Computed values

* CO<sub>2</sub>/Si(100)-p(2×2), clean surface with buckled dimers, intact molecule, surface coverage 0.85 nm^-2: r2SCAN+rVV10 closest bonding distance of adsorbate C to surface Si 1.99 angstrom, closest bonding distance of adsorbate O to surface Si 1.73 angstrom, largest adsorption-induced change in C-O bond length 0.224 angstrom
* amorphous Ga-Zn-O with Ga:Zn = 1:1, O atom (bonded to 1 Ga and 2 Zn; 2.60 Å from the defect) at an O vacancy holding one H (charge -1; as H on metal; the missing O was bonded to 2 Ga and 2 Zn; nearest metals Ga at 1.5 Å, Ga at 1.6 Å, Zn at 1.9 Å, Zn at 2.4 Å and Zn at 2.9 Å): LAK on r2SCAN geometries (remark: such values missed their lab check; a learned potential made the glass; metals trap two of the electrons, and in HSE06 such forms are almost never as stable as charge +1) ¹⁷O C_Q 4.78 MHz
* tetragonal (P42/nmc) Hf<sub>0.5</sub>Zr<sub>0.5</sub>O<sub>2</sub> doped with Ge on 6.25% of the cation sites, plus uncompensated vacancies on 3.12% of the O sites, fully relaxed, single Hf<sub>15</sub>Zr<sub>15</sub>Ge<sub>2</sub>O<sub>62</sub> SQS: HSE06 on r2SCAN+rVV10 geometries (remark: the same calculation in r2SCAN+rVV10 missed its lab check) ΔE relative to the polar Pca2_1 phase 10.4 meV per formula unit
* Al (Fm-3m), Sn migration by the vacancy mechanism, path: the lowest for long-range travel, on Al's site, paired with a vacancy of Al: DFT-r2SCAN (remark: the same calculation in PBEsol missed its lab check) migration volume ΔV<sub>m</sub> = ∂E<sub>m</sub>/∂P 4.3 Å3, minimum ∂E<sub>m</sub>/∂ε<sub>biax</sub> over orientations, (111) plane, tensile strain positive -42 meV/%, maximum ∂E<sub>m</sub>/∂ε<sub>biax</sub> over orientations, (111) plane, tensile strain positive -16 meV/%, lower limit over orientations of the slope of hopping barrier versus tensile strain, uniaxial loading along [100] -54 meV/%, highest change in migration barrier per unit tensile strain over all orientations, uniaxial stress along [100] 23 meV/%
* PH(a) → H(a) + P(a) dissociation step on the Al-terminated (001) facet of θ-CuAl<sub>2</sub>: harmonic transition-state theory on optB88-vdW//rev-vdW-DF2 (remark: the same calculation in rev-vdW-DF2 missed its lab check on barriers) base-10 logarithm of the forward reaction rate constant in s⁻¹ at 200 °C 10.3, base-10 logarithm of the forward reaction rate constant in s⁻¹ at 300 °C 10.8, base-10 logarithm of the forward reaction rate constant in s⁻¹ at 400 °C 11.1, log10 of the backward rate constant in site⁻¹ s⁻¹ at 300 °C and unit coverages 6.8
* cyclo[CH(SiI<sub>3</sub>)CHCHCHCH](ad) → C5H5(ad) + SiI<sub>3</sub>(ad) on MoSi<sub>2</sub>(112) (tetragonal, Si-terminated, C5H5 = cyclopentadienyl): harmonic transition-state theory on optB88-vdW//rev-vdW-DF2 (remark: the same calculation in rev-vdW-DF2 missed its lab check on barriers; the surface itself rearranges) log10 of the backward rate constant in site⁻¹ s⁻¹ at 300 °C and unit coverages 1.3
* OH-terminated amorphous SiO<sub>2</sub> (4.1 OH nm⁻²), reaction O-[C3H9Si]* + Ru(EtCp)2 → O-Ru(EtCp)* + [C3H9Si]EtCp (Ru(EtCp)2 = bis(ethylcyclopentadienyl)ruthenium) at a full inhibitor layer of (dimethylamino)trimethylsilane (bound by SiMe3(NMe2) + H* → SiC3H9* + C2H7N; 2.8 per nm²), less one molecule per cell,, slab cell with a surface area of 1.45 nm²: rev-vdW-DF2//r2SCAN+rVV10 (remark: not checked against measurements; one patch of a glass that a learned potential made; the slab has a lower form) ΔE<sub>r</sub> for forming the adsorbed products from the non-interacting reactants 2.85 eV
* gas-phase ion-pair formation e⁻ + SnH(OMe)3 → SnH(OMe)2⁻ + OCH3⁺ (rearranged) + e⁻: ωB97M-V//ωB97X-D3(BJ) (remark: not checked against measurements) minimum energy thermochemically required for the reaction at 0 K 7.81 eV
* amorphous InGaZnO4, O atom (neighbours Zn at 2.05 Å (which has 5 O), In at 2.12 Å (5 O), In at 2.18 Å (5 O), In at 2.27 Å (5 O); 2.72 Å from the defect) at an O vacancy holding one H (charge +1; as H on metal; the missing O was bonded to 3 In and 1 Zn; nearest metals In at 2.1 Å, In at 2.3 Å, In at 2.4 Å, Zn at 2.4 Å and Zn at 3.0 Å): DFT-r2SCAN (remark: not checked against measurements; a learned potential made the glass; without the cell's charged background, about 0.2 eV higher per unit of positive charge; with the core hole its sign may differ) O 1s XPS binding energy shift (initial-state approximation) referenced to the mean of all O sites in the defect-free film 0.35 eV, O 1s BE shift (initial state only, same atom, defective minus pristine) 0.48 eV
* gas-phase dissociation Ta(O)H(OiPr)2 → TaO(OiPr)2 + H: ωB97M-V//ωB97X-D3(BJ) (remark: not checked against measurements) bond dissociation energy at 0 K 3.51 eV
* bare TiN(100), chlorotrimethylsilane adsorbed, 1.16 nm² cell: r2SCAN+rVV10 (remark: its electronic state is in doubt) nearest-neighbor distance from the molecule's Cl to surface Ti 2.80 angstrom, net Bader charge of the adsorbed molecule -0.05 e
* the gas-phase reaction WOCl4(PH3) → WOCl4 + PH3: ωB97M-V//PBE0-D3(BJ) (remark: this method missed its lab check) bond-breaking enthalpy at 298 K 40.6 kJ/mol, Gibbs free energy of reaction at 298 K and 1 bar -3 kJ/mol, Gibbs free energy of reaction at 500 K and 1 bar -34 kJ/mol, Gibbs free energy of reaction at 700 K and 1 bar -64 kJ/mol
* SrNi<sub>12</sub>B<sub>6</sub> (R-3m, no. 166), r2SCAN-relaxed structure: HSE06 + Boltzmann transport with a constant mean free path (remark: the same calculation in r2SCAN missed its lab check) ordinary Hall effect (OHE) coefficient in a weak a-axis magnetic field at 295 K (negative for electrons) -1.90 ×10⁻¹⁰ m³/C, low-field ordinary Hall coefficient R<sub>H</sub> at 295 K for B ∥ c -1.98 ×10⁻¹⁰ m³/C, directional mean of the ordinary Hall coefficient for ω<sub>cτ</sub> ≪ 1 at 295 K (R<sub>H</sub> < 0 for electrons) -1.93 ×10⁻¹⁰ m³/C
* reaction [SiF<sub>3</sub>(OH)<sub>3</sub>]²⁻ + HF ⇌ [SiF<sub>4</sub>(OH)<sub>2</sub>]²⁻ + H<sub>2</sub>O in aqueous solution: r2SCAN-D4/SMD//B3LYP-D4 with 12 explicit outer waters (remark: not checked against measurements, and ωB97M-V/SMD's mean absolute error on binding constants is 1.8 log units) log K at 25 °C 5.0
* cubic cadmium telluride, point defect Sn<sub>Te</sub>: DFT-HSE06 (remark: spin-orbit coupling matters here, and is left out) (2+/0) transition level above the valence band 0.56 eV, (2+/0) transition level below the conduction band 1.01 eV, (0/-) acceptor level above the valence band 0.94 eV, (0/-) acceptor level below the conduction band 0.63 eV
* reactant complex (RC) of MoCl<sub>5</sub>(g) + Si(OH)(NH<sub>2</sub>)<sub>3</sub>(g) → Mo(OSi(NH<sub>2</sub>)<sub>3</sub>)Cl<sub>4</sub>(g) + HCl(g), doublet; second reactant: a molecular model of a silanol on nitride; surface modeled: silicon nitride: ωB97X-D3(BJ) molybdenum–chlorine distance for the bond that the reaction cleaves 2.30 angstrom, Mayer bond order of the reaction's scissile Mo–Cl bond 1.06, hydrogen–oxygen distance for the bond that the reaction cleaves 0.97 angstrom, Mayer bond order of the reaction's scissile H–O bond 0.90, Mo–O separation for the bond created by the reaction 2.20 angstrom, Mayer bond order for the molybdenum–oxygen bond established in the course of the reaction 0.33
* uncharged aqueous species [Ni(C<sub>3</sub>H<sub>5</sub>NO<sub>2</sub>S)(H<sub>2</sub>O)<sub>3</sub>], octahedral, triplet, ligand bound by 1 amine N, 1 carboxyl O and 1 thiol S; ligand, in any protonation state: L-cysteinate: ωB97M-V/SMD//B3LYP-D4 with 12 explicit outer waters total intrinsic atomic orbital (IAO) charge on the outer waters -0.04 e
* gas-phase reaction InEt2(hmds) → InHEt(hmds) + C2H4, hmds: bis(trimethylsilyl)amido: ωB97M(2)//PBE0-D3(BJ) (remark: not checked against measurements) enthalpy of activation at 298 K (one step) 178.0 kJ/mol
* solid phase of Cr(C<sub>6</sub>H<sub>6</sub>)(CO)<sub>3</sub>, molecular crystal, space group P21/m, Z = 2 in the primitive cell: PBE0-D4//rev-vdW-DF2 (remark: the same calculation in rev-vdW-DF2 missed its lab check on differences between like compounds) sublimation energy at 0 K without ZPE 98.4 kJ/mol, sublimation enthalpy ΔH<sub>sub</sub> at 298 K 92.1 kJ/mol, ΔE<sub>disp</sub> (D4 part of the static sublimation energy) 83.9 kJ/mol
* SnI<sub>2</sub>⁻ formation by gas-phase elimination of atomic Cl from SnClI<sub>2</sub>⁻: ωB97M-V//ωB97X-D3(BJ) (remark: not checked against measurements) ΔE of dissociation at 0 K 4.15 eV
* 0.25 ML O(fcc)/Ir(111)-(2×2), C atom (in C9H15Pt; bonded to 3 C and Pt) of the adsorbed product of the step Pt(MeCp)Me3 → C9H15Pt* + H* (Pt(MeCp)Me3 dissociates at a C-H bond of the ring's methyl), surface coverage 0.98 nm⁻²: r2SCAN ΔSCF on r2SCAN+rVV10 geometries (remark: not checked against measurements; the product may have lower forms) core-level C 1s binding-energy shift (relative to C bonded to 3 C and Pt in gaseous Pt(MeCp)Me3, after adding the adsorbate-free surface's work function) -0.29 eV, initial-state part of the C 1s shift (relative to C bonded to 3 C and Pt in gaseous Pt(MeCp)Me3, after adding the adsorbate-free surface's work function) 1.84 eV, final-state (screening) part of the C 1s shift (relative to C bonded to 3 C and Pt in gaseous Pt(MeCp)Me3, after adding the adsorbate-free surface's work function) -2.13 eV
* amorphous HfO<sub>2</sub> with 6.7×10¹⁴ F atoms/cm², ligand transfer F* + Ga(NMe2)3 → NMe2* + GaF(NMe2)2, which hands NMe2 to a top Hf atom (originally bonded to 5 F and 1 O), A = 1.19 nm² per surface cell: r2SCAN+rVV10 (remark: not checked against measurements; one patch of a glass that a learned potential made; the surface is metastable, as it has a lower form) ΔE<sub>ads</sub> before reaction (negative if bound) -2.51 eV, energy of the adsorbed products relative to the separated reactants, before desorption -1.09 eV, E<sub>rxn</sub> for the most stable form of the surface found, isolated reactants to isolated products 0.04 eV
* a-MoO<sub>3</sub> with 4.1 OH/nm² (Mo native oxide model), reaction O-[C3H9Si]* + MoO2Cl2 → O-MoOCl2(O[C3H9Si])* at a full inhibitor layer of (dimethylamino)trimethylsilane (bound by SiMe3(NMe2) + H* → SiC3H9* + C2H7N; 2.7 per nm²), less one molecule per cell,, 1.46 nm² supercell, gas pressure 10 Pa: transition-state theory on optB88-vdW//r2SCAN+rVV10 (remark: not checked against measurements; from a constrained structure, not a true saddle; one patch of a glass that a learned potential made; with estimated vibrations) decadic logarithm of the rate coefficient in s⁻¹ for reaction out of the adsorbed state at 400 °C -5.1
* amorphous mixed oxide of indium, gallium and zinc in the atomic proportions 1:1:4, Ga atom (neighbours O at 1.84, 1.84 and 1.84 Å; H at 1.65 Å; nearest metal Zn at 3.09 Å; 1.65 Å from the defect) at an O vacancy holding one H (charge -1; as H on metal; the missing O was bonded to 2 Ga and 1 Zn; nearest metals Ga at 1.8 Å, Zn at 1.9 Å, Ga at 2.7 Å, Ga at 3.1 Å and Ga at 3.4 Å): LAK on r2SCAN geometries (remark: such values missed their lab check; a learned potential made the glass; it may ionize in a larger cell; metals trap two of the electrons, and in HSE06 such forms are almost never as stable as charge +1) ⁷¹Ga quadrupole coupling C_Q (eQV_zz/h) 13.1 MHz, quadrupolar asymmetry parameter η<sub>Q</sub> 0.84
* single Ru adatom on W(110) with 0.25 ML Si substituted into the top layer: r2SCAN+rVV10 (remark: this method missed its lab check on metal adatoms; the added element's arrangement is assumed) E<sub>ads</sub> (vs. isolated atom, negative = bound) -6.329 eV
* gas-phase reaction SiH3OH → SiH2OH + H: a collision-limit estimate on r2SCAN-D4//PBE0-D3(BJ) with Lindemann falloff (remark: not checked against measurements) log10(k<sub>max</sub> / s⁻¹) at 300 °C in 100 Pa N<sub>2</sub>, with k<sub>max</sub> an upper bound on the rate constant -17.9
* α-Al2O3 (R-3c), F on O's site next to N on O's site, charge 0, C1 symmetry, atom: the defect's N, with 4 Al as neighbours: DFT-r2SCAN highest single-atom vibrational wavenumber with all other atoms frozen 851 cm-1, Einstein wavenumber along the intermediate principal axis (all other atoms fixed) 740 cm-1, single-atom vibrational frequency in the softest direction with all other atoms frozen 585 cm-1
* SiMe2Cl2 adsorbed on hydroxylated monoclinic ZrO2(-111), with 4.5 bridging OH per nm², intact molecule, surface coverage 0.75 nm^-2: r2SCAN+rVV10 (remark: partly dissociated, with a bond stretched by over 18%; at best metastable, as a reacted form is lower in r2SCAN+rVV10; a bond of the surface opens) closest bonding distance of adsorbate Cl to surface Zr 2.58 angstrom, closest bonding distance of adsorbate Si to surface O 1.86 angstrom, shortest H-bond distance r(H···Cl), surface O-H donor 2.17 angstrom, largest adsorption-induced change in Si-Cl bond length 0.377 angstrom, largest adsorption-induced change in Si-C bond length 0.077 angstrom
* beta-gallium(III) oxide (C2/m, no. 12), point defect C<sub>i</sub>, most stable configuration on the diffusion path: DFT-PBEsol (remark: not checked against measurements) relaxation volume in charge state 0 13.1 Å3
* rock-salt SnP (Fm-3m), r2SCAN structure: LAK average Fermi velocity 14.2 ×10⁵ m/s
* (01-12)-oriented InF<sub>3</sub> surface, reaction In* + F* + Ga(NMe2)3(g) → In(NMe2)* + GaF(NMe2)2(g) at a top In atom (originally bonded to 6 F), A = 1.17 nm² per surface cell: HSE06-D3(BJ)//r2SCAN+rVV10 (remark: not checked against measurements) energy of reaction for ligand uptake -0.47 eV
* 4H-silicon carbide (P6<sub>3</sub>mc, no. 186), point defect Er<sub>Si</sub>, 1×10²⁰ cm⁻³ defects of charge -1 on quasi-cubic Si sites of the 4H lattice, mean over crystal directions, ignoring scattering by free carriers: r2SCAN + T-matrix and Boltzmann transport (remark: this method missed its lab check on dopants that give free carriers; the defect's scattering is probably a little low) k<sub>L</sub> (T = 300 K, boundary scattering length 20 nm) 25.5 W/m·K, k<sub>L</sub> (T = 300 K, boundary scattering length 100 nm) 53.7 W/m·K, k<sub>L</sub> (T = 300 K, boundary scattering length 1000 nm) 80.9 W/m·K